First-principles data

Task: estimate the r2SCAN+rVV10 result for the etch step (*O)SiF3 + HF(g) → *OH + SiF4(g) (HF breaking the last Si-O back bond; once the site has reacted with 2 HF) on α-quartz SiO2(10-10) with 7.6 vicinal silanols per nm² (in-plane cell area of 1.31 nm²).
Answer: slab HOMO energy vs. vacuum before the reaction step -8.33 eV, position of the slab's lowest empty level prior to reaction, with the vacuum level set to zero -2.16 eV, vacuum-aligned highest occupied level of the product slab, free of gaseous products -8.50 eV and lowest unoccupied eigenvalue of the reacted slab, referenced to the vacuum level, with no gas-phase products present -2.14 eV